Calculated properties

We ran HSE06 + Boltzmann transport with a constant mean free path on α-BaAl$_{2}$Ge$_{2}$ (r2SCAN structure, axes b < a < c) (remark: the same calculation in r2SCAN missed its lab check; its Fermi surface is small, so slight doping could change this greatly; the mean Hall coefficient's sign depends on the scattering that is assumed; so anisotropic that a polycrystal's value can lie far from the mean) and found that its ordinary R$_{H}$ (B ∥ a, B → 0, 295 K) is 291 ×10⁻¹⁰ m³/C, its weak-field ordinary Hall coefficient at 295 K with the magnetic field along the b axis is 67.5 ×10⁻¹⁰ m³/C, its 295 K low-field ordinary Hall coefficient (B along c, electrons negative, holes positive) is -187 ×10⁻¹⁰ m³/C and its ordinary Hall effect (OHE) coefficient averaged over orientations at 295 K (weak field, negative for electrons) is 57.0 ×10⁻¹⁰ m³/C.

We ran r2SCAN + spin-orbit coupling + Boltzmann transport with a constant mean free path on ZrNiBi [#216] (r2SCAN structure) (remark: the same calculation in r2SCAN missed its lab check) and found that its 295 K ordinary Hall coeff. (low field, − for electrons, + for holes) is -2.24 ×10⁻¹⁰ m³/C.

When SrPtGe [#198] (r2SCAN structure) is calculated with PBEsol + Boltzmann transport with a constant relaxation time (remark: the same calculation in r2SCAN missed its lab check on Hall coefficients for a constant mean free path), the 295 K ordinary Hall coeff. (low field, − for electrons, + for holes) is 11.9 ×10⁻¹⁰ m³/C.

We ran r2SCAN + spin-orbit coupling + Boltzmann transport with a constant mean free path on antiperovskite Sc$_{3}$SnC (r2SCAN structure) (remark: the same calculation in r2SCAN missed its lab check) and found that its 295 K ordinary Hall coeff. (low field, − for electrons, + for holes) is -3.87 ×10⁻¹⁰ m³/C.

When CaGa$_{4}$ [#139] (r2SCAN structure) is calculated with r2SCAN + Boltzmann transport with a constant mean free path (remark: this method missed its lab check; so anisotropic that a polycrystal's value can lie far from the mean), the ordinary R$_{H}$ (B ∥ a, B → 0, 295 K) is 4.27 ×10⁻¹⁰ m³/C, the 295 K low-field ordinary Hall coefficient (B along c, electrons negative, holes positive) is 7.91 ×10⁻¹⁰ m³/C and the ordinary Hall effect (OHE) coefficient averaged over orientations at 295 K (weak field, negative for electrons) is 5.48 ×10⁻¹⁰ m³/C.

We ran HSE06 + Boltzmann transport with a constant mean free path on antiperovskite Y$_{3}$SnC (r2SCAN structure) (remark: the same calculation in r2SCAN missed its lab check) and found that its 295 K ordinary Hall coeff. (low field, − for electrons, + for holes) is -7.47 ×10⁻¹⁰ m³/C.

When Mg$_{3}$TiNi$_{2}$ [#227] (r2SCAN structure) is calculated with LAK + Boltzmann transport with a constant mean free path (remark: the same calculation in r2SCAN missed its lab check), the 295 K ordinary Hall coeff. (low field, − for electrons, + for holes) is 2.62 ×10⁻¹⁰ m³/C.

We ran r2SCAN + spin-orbit coupling + Boltzmann transport with a constant relaxation time on kotulskite (PdTe) (r2SCAN structure) (remark: the same calculation in r2SCAN missed its lab check on Hall coefficients for a constant mean free path; the mean Hall coefficient's sign depends on the scattering that is assumed) and found that its ordinary R$_{H}$ (B ∥ a, B → 0, 295 K) is 2.10 ×10⁻¹⁰ m³/C, its 295 K low-field ordinary Hall coefficient (B along c, electrons negative, holes positive) is -1.64 ×10⁻¹⁰ m³/C and its ordinary Hall effect (OHE) coefficient averaged over orientations at 295 K (weak field, negative for electrons) is 0.850 ×10⁻¹⁰ m³/C.

We ran r2SCAN + Boltzmann transport with a constant relaxation time on CaCd$_{2}$ [#74] (r2SCAN structure, axes a < b < c) (remark: this method missed its lab check on Hall coefficients for a constant mean free path; a component's sign depends on the scattering that is assumed) and found that its ordinary R$_{H}$ (B ∥ a, B → 0, 295 K) is 0.041 ×10⁻¹⁰ m³/C, its weak-field ordinary Hall coefficient at 295 K with the magnetic field along the b axis is 3.05 ×10⁻¹⁰ m³/C, its 295 K low-field ordinary Hall coefficient (B along c, electrons negative, holes positive) is 0.525 ×10⁻¹⁰ m³/C and its ordinary Hall effect (OHE) coefficient averaged over orientations at 295 K (weak field, negative for electrons) is 1.21 ×10⁻¹⁰ m³/C.

When ZrNi$_{4}$Zn [#216] (r2SCAN structure) is calculated with r2SCAN + Boltzmann transport with a constant mean free path (remark: this method missed its lab check; the bands' parts of the mean Hall coefficient nearly cancel, so unequal scattering could change even its sign), the 295 K ordinary Hall coeff. (low field, − for electrons, + for holes) is 2.95 ×10⁻¹⁰ m³/C.

We ran PBEsol + Boltzmann transport with electron-phonon scattering on half-Heusler MgCuSn (remark: the same calculation in r2SCAN missed its lab check on Hall coefficients for a constant mean free path) and found that its 295 K ordinary Hall coeff. (low field, − for electrons, + for holes) is 2.09 ×10⁻¹⁰ m³/C and its lattice-scattering-limited Hall mobility at 295 K is 38 cm2/V·s.

When ScZn$_{2}$ [#194] (r2SCAN structure) is calculated with PBEsol + Boltzmann transport with a constant relaxation time (remark: the same calculation in r2SCAN missed its lab check on Hall coefficients for a constant mean free path), the ordinary R$_{H}$ (B ∥ a, B → 0, 295 K) is -1.03 ×10⁻¹⁰ m³/C, the 295 K low-field ordinary Hall coefficient (B along c, electrons negative, holes positive) is -0.645 ×10⁻¹⁰ m³/C and the ordinary Hall effect (OHE) coefficient averaged over orientations at 295 K (weak field, negative for electrons) is -0.900 ×10⁻¹⁰ m³/C.